DFT results

## silicon(111) covered by sodium
DFT (r2SCAN) results
areal energy density of the interface: 0.18 J/m²

## hafnium ditelluride (0001) (P-3m1) grown on Nb5Ge3(110) (I4/mcm)
r2SCAN+rVV10 results
work of separation (WoS): 1.31 J/m²
d_min (film–substrate): 2.69 angstrom
contact potential: 0.95 eV